β-Si$_3$N$_4$(0001) surface with 6.0 NH$_2$ and 6.0 NH groups per nm², Cl atom (bonded to 3 F, and to N of the surface) of intact adsorbed ClF3, surface coverage 0.67 nm⁻²
functional: r²SCAN+rVV10
remark: at best metastable, as a reacted form is lower
shortest Cl–F bond length: 1.79 Å
d$_{max}$(Cl–F): 1.84 Å
distance from adsorbate Cl to the bonded surface N atom: 2.04 Å
z coordinate relative to the highest non-hydrogen atom of the slab without adsorbate: 1.7 Å